First-principles data

Calculations on 4H-SiC(0001), with one H on each top Si atom, after adsorbing 1.0 HF per nm² (0.98 nm² cell) with r2SCAN+rVV10 (remark: a rebuilt layer, which a real surface needn't reach; on the hexagonally stacked one of this polytype's two terraces) yield a Q_Bader (mean) of added F bound to 1 Si of -0.88 e and an average F–Si distance for added F with 1 bonded Si neighbours of 1.608 Å.
With r2SCAN+rVV10, we obtain for the clean RuAl(110) surface after uptake of 8.0 Br atoms/nm² (surface unit cell of 1.00 nm²) (remark: r2SCAN+rVV10's magnetism here may be an artefact) a mean Bader charge (added Br bonded to 1 Al and 2 Ru) of -0.55 e, a mean Br-Ru bond length (added Br bonded to 1 Al and 2 Ru) of 2.637 Å and a mean Br-Al bond length (added Br bonded to 1 Al and 2 Ru) of 2.481 Å.
With r2SCAN+rVV10, we obtain for surface-hydroxylated m-HfO2(001) having 7.6 bridging hydroxyls (OH) per nm² and then taking up 7.6 HF/nm² (surface unit cell of 1.05 nm²) (remark: a rebuilt layer, which a real surface needn't reach) a Q_Bader (mean) of added F bound to 2 Hf of -0.77 e and an average F–Hf distance for added F with 2 bonded Hf neighbours of 2.082 Å.
With r2SCAN+rVV10, we obtain for initially bare diamond(100), with symmetric dimers (2×1), after adsorbing 15.8 H per nm² (1.01 nm² cell) (remark: r2SCAN+rVV10's magnetism here may be an artefact) a Q_Bader (mean) of added H bound to 1 C of -0.03 e and an average H–C distance for added H with 1 bonded C neighbours of 1.095 Å.